compound	space group	case	theory	remark	work function [eV]
La5Ir2Zn5	-	slab model of the (100) surface, film thickness ~12 Å, plane indexed on the ordered lattice, Sm replacing the outermost La atoms	PBEsol	doubtful: the cells may differ in a second way, such as a distortion that only some of them made, so their differences needn't come from the stated change	2.77
Nb2RuAl3	-	slab model of the (10-10) surface, film thickness ~13 Å, plane indexed on the ordered lattice, Ti replacing the outermost Al atoms	r2SCAN	-	3.90
TaMoS2Se2	#26	nanosheet, layer count 2	optB88-vdW	doubtful	5.93
TaSn3S6Se2	-	point defect V_{S}^0 (site 6 of 6) in a sheet, 36 atoms per supercell	HSE06	doubtful	5.21
D024 ZrPt3	P63/mmc	(0001) surface, 16.2 Å film	r²SCAN+D3(BJ)+SOC	-	5.03
Pt2ZnGe2 (0001)	#164	10.3-Å-thick slab	LDA	-	4.94
Y2Ni3B6 (010)	#65	8.6-Å-thick slab	LDA	-	3.43
Co2In3 (10-10)	#164	11.3-Å-thick slab	r2SCAN	-	4.27